Simulation summary

Compound	System	Method	Remark	Result
the gas-phase reaction Si(nPr)(OMe)3 → Si(OMe)3 + nPr	-	CCSD(T)//PBE0-D3(BJ)	-	bond dissociation enthalpy, ΔH_298 392.6 kJ/mol
4H-SiC(0001), with one H on each top Si atom	etch step (*C)2SiF2 + HF(g) + H2O(g) → (*C)SiF3 + *CH + H2O(g) (HF breaking the Si-C back bond, with H2O as the proton's relay; once the site has reacted with 1 HF), 0.98 nm² cell	r²SCAN+rVV10	this method missed its lab check on barriers; on the hexagonally stacked one of this polytype's two terraces	activation energy from the adsorbed state 2.28 eV; ETS (relative to separated reactants) 1.53 eV
an O vacancy in amorphous Ga-Zn oxide (Ga:Zn = 1:1)	32 sampled sites that can trap electrons, Fermi level at the conduction band minimum	HSE06 (relaxed in HSE06)	a learned potential made the glass; not checked against measurements	percentage of sites favoring the 0 charge state energetically 88 %; percentage of sites favoring the +2 charge state energetically 12 %
amorphous Al2O3 with 7.2×10¹⁴ OH/cm²	reaction [C2H5O]* + Hf(NMe2)4 → NMe2* + [C2H5O]Hf(NMe2)3 (Hf(NMe2)4 = tetrakis(dimethylamido)hafnium) at a full inhibitor layer of ethanol (bound by EtOH + OH* → C2H5O* + H2O; 5.4 per nm²), less one molecule per cell,, lateral cell area: 1.11 nm²	optB88-vdW//r²SCAN+rVV10	not checked against measurements; from a constrained structure, not a true saddle; one patch of a glass that a learned potential made; the slab has a lower form	apparent activation energy relative to the separated reactants 0.03 eV; activation barrier from the adsorbed state 1.23 eV
AlN(0001) with 3/4 ML NH2 and 1/4 ML NH3 on the top-layer Al atoms	reaction N-H* + MoCp2H2 → N-MoH(C5H5)2* + H2 (MoCp2H2 = bis(cyclopentadienyl)dihydridomolybdenum), supercell area 1.00 nm², p_gas = 10 Pa	transition-state theory on HSE06-D3(BJ)//r²SCAN+rVV10	r2SCAN+rVV10 missed its lab check on sticking probabilities; a higher saddle may lie on the way; an upper limit; other bonds change too; the polar slab has an unscreened field; with estimated vibrations	base-10 logarithm of the per-site net rate in s⁻¹ at 150 °C, assuming no competing reactions -37.2; base-10 logarithm of the per-site net rate in s⁻¹ at 250 °C, assuming no competing reactions -30.2; base-10 logarithm of the per-site net rate in s⁻¹ at 350 °C, assuming no competing reactions -25.4; base-10 logarithm of the per-site net rate in s⁻¹ at 450 °C, assuming no competing reactions -21.9
Ti(CH3CH(CH3)OH)(CH3CH(CH3)O)3N adsorbed on N/Ti-terminated TiN(100)	-	rev-vdW-DF2	-	nearest-neighbour Ti_ads–N_surf distance 2.22 Å; shortest Ti(adsorbate)–Ti(surface) bond length 2.82 Å; nearest-neighbour O_ads–Ti_surf distance 2.07 Å; nearest-neighbour N_ads–Ti_surf distance 1.84 Å; maximum C-C bond length within the adsorbate 1.53 Å; longest titanium-oxygen bond length in the adsorbate 2.52 Å
a-InGaZnO4 (cooling rate 3 K/ps)	Ga atom (bonded to 5 O; to 6 O without the defect; 2.21 Å from the defect) at an O vacancy holding one H (charge +1; as H on metal; the missing O was bonded to 2 In, 1 Ga and 1 Zn; nearest metals In at 2.1 Å, Zn at 2.2 Å, Ga at 2.2 Å, In at 2.8 Å and Ga at 3.3 Å)	DFT (r2SCAN)	not checked against measurements; a learned potential made the glass; includes a lasting rearrangement of the glass; without the cell's charged background, about 0.2 eV higher per unit of positive charge; with the core hole its sign may differ	ΔEB(Ga 1s, initial state) with respect to the pristine-film Ga average 0.61 eV; Ga 1s BE shift (initial state only, same atom, defective minus pristine) 0.51 eV
ligand-exchange equilibrium [Hf(OH)2(H2O)6]²⁺ + H3PO4 ⇌ [Hf(HPO4)(H2O)6]²⁺ + 2 H2O in water	ligand, in any protonation state: phosphate	ωB97M-V/SMD//B3LYP-D4 with no outer waters	not checked against measurements, and ωB97M-V/SMD's mean absolute error on binding constants is 8.1 log units	log K at 25 °C 8.3; ΔG° of reaction at 25 °C -47.7 kJ/mol
H atom loss from gaseous InHFCl to form InFCl	-	CCSD(T)//ωB97X-D3(BJ)	not checked against measurements	ΔE_diss(0 K) 2.91 eV
SiCl(CH3)2* → Si(CH3)2* + Cl* on W(110)	-	rev-vdW-DF2	-	dTS(Si-Cl), breaking bond 2.38 Å; transition-state imaginary-mode wavenumber with immobile slab atoms, sign dropped 47 cm⁻¹; net adsorbate charge at the transition state from Bader analysis -0.42 e; zero-point energy correction to the forward activation energy -0.01 eV
Co at the symmetric tilt GB in hcp Ru with boundary plane (10-12) and tilt axis [1-210]	substitutional at Ru site, 2.92 solute atoms/nm²	DFT (r2SCAN)	the functionals differ on the solute's moment	Co dopant magnetic moment 1.49 μB
gas-phase electron-impact dissociative ionization e + ReO3(OH) → ReO3⁺ + OH + 2e	-	ωB97M-V//ωB97X-D3(BJ)	not checked against measurements	thermochemical onset at 0 K 15.25 eV